Q: What does r²SCAN+U+rVV10 give for Cl<sub>5</sub>FeOZn<sub>2</sub> in No. 38?
A: The max. atomic moment is 3.75 μ_B, the μ<sub>0M</sub> is 0.00 T and the min(E<sub>non</sub>-FM) − E<sub>FM</sub> is -196 meV per magnetic atom.

Q: What does GGA-PBE give for FeCoB in P4/mbm?
A: The max. atomic moment is 1.94 μ_B, the μ<sub>0M</sub> is 1.31 T, the spin polarization ratio at the Fermi energy (absolute value) is 42 % and the min(E<sub>non</sub>-FM) − E<sub>FM</sub> is 61 meV per magnetic atom.

Q: What does r²SCAN give for MnO<sub>2</sub>Sb<sub>2</sub>Sr<sub>2</sub>Zn<sub>2</sub> in No. 139?
A: The max. atomic moment is 4.01 μ_B, the μ<sub>0M</sub> is 0.00 T, the spin polarization ratio at the Fermi energy (absolute value) is 0.0 % and the min(E<sub>non</sub>-FM) − E<sub>FM</sub> is -4.7 meV per magnetic atom.

Q: What does r²SCAN+U give for LiCoCrO3(PO4) in P1 (remark: the magnetic order is undecided)?
A: The max. atomic moment is 2.56 μ_B, the μ<sub>0M</sub> is 0.23 T and the min(E<sub>non</sub>-FM) − E<sub>FM</sub> is -0.3 meV per magnetic atom.

Task: estimate the r²SCAN+U+rVV10 result for CoFHO in No. 31.
Answer: max. atomic moment 2.61 μ_B, μ<sub>0M</sub> 0.00 T and min(E<sub>non</sub>-FM) − E<sub>FM</sub> -15 meV per magnetic atom

Task: estimate the r²SCAN+U result for MnO<sub>2</sub>Zn in No. 8.
Answer: max. atomic moment 4.02 μ_B, μ<sub>0M</sub> 0.00 T and min(E<sub>non</sub>-FM) − E<sub>FM</sub> -86 meV per magnetic atom

Task: estimate the r²SCAN result for MnO<sub>4</sub>Ti in No. 31.
Answer: max. atomic moment 2.46 μ_B, μ<sub>0M</sub> 0.00 T and min(E<sub>non</sub>-FM) − E<sub>FM</sub> -30 meV per magnetic atom

Q: What does r²SCAN+U give for Ba<sub>5</sub>F<sub>29</sub>Ni<sub>5</sub> in No. 1 (remark: the magnetic order is undecided)?
A: The max. atomic moment is 0.88 μ_B, the μ<sub>0M</sub> is 0.02 T and the min(E<sub>non</sub>-FM) − E<sub>FM</sub> is 0.0 meV per magnetic atom.

Q: What does r²SCAN+rVV10 give for Cl<sub>8</sub>Mn<sub>3</sub> in No. 166?
A: The max. atomic moment is 3.94 μ_B, the μ<sub>0M</sub> is 0.59 T, the spin polarization ratio at the Fermi energy (absolute value) is 100 % and the min(E<sub>non</sub>-FM) − E<sub>FM</sub> is 13.3 meV per magnetic atom.

Task: estimate the r²SCAN+U result for FeLi<sub>2</sub>O<sub>3</sub> in No. 2.
Answer: max. atomic moment 3.24 μ_B, μ<sub>0M</sub> 0.00 T and min(E<sub>non</sub>-FM) − E<sub>FM</sub> -58 meV per magnetic atom

Task: estimate the r²SCAN result for B<sub>7</sub>C<sub>9</sub>Ce<sub>4</sub> in No. 25.
Answer: max. atomic moment 0.82 μ_B, μ<sub>0M</sub> 0.00 T, spin polarization ratio at the Fermi energy (absolute value) 0.0 % and min(E<sub>non</sub>-FM) − E<sub>FM</sub> -13 meV per magnetic atom

Q: What does GGA-PBE give for CaGd<sub>2</sub>O<sub>5</sub>Sr in No. 63?
A: The max. atomic moment is 6.76 μ_B, the μ<sub>0M</sub> is 0.00 T and the min(E<sub>non</sub>-FM) − E<sub>FM</sub> is -4.8 meV per magnetic atom.

Task: estimate the r²SCAN+U result for O<sub>3</sub>Ti<sub>2</sub> in No. 15.
Answer: max. atomic moment 0.62 μ_B, μ<sub>0M</sub> 0.00 T and min(E<sub>non</sub>-FM) − E<sub>FM</sub> -116 meV per magnetic atom

Q: What does GGA-PBE give for EuNiSi<sub>3</sub> in No. 107?
A: The max. atomic moment is 6.59 μ_B, the μ<sub>0M</sub> is 0.94 T, the spin polarization ratio at the Fermi energy (absolute value) is 35 % and the min(E<sub>non</sub>-FM) − E<sub>FM</sub> is 5 meV per magnetic atom.

Task: estimate the r²SCAN result for NpPtGa5 in P4/mmm.
Answer: max. atomic moment 3.45 μ_B, μ<sub>0M</sub> 0.00 T, spin polarization ratio at the Fermi energy (absolute value) 0.0 % and min(E<sub>non</sub>-FM) − E<sub>FM</sub> -50 meV per magnetic atom

Q: What does r²SCAN give for Ba<sub>8</sub>NiY in No. 164?
A: The max. atomic moment is 0.11 μ_B, the μ<sub>0M</sub> is 0.00 T, the spin polarization ratio at the Fermi energy (absolute value) is 21 % and the min(E<sub>non</sub>-FM) − E<sub>FM</sub> is 56 meV per magnetic atom.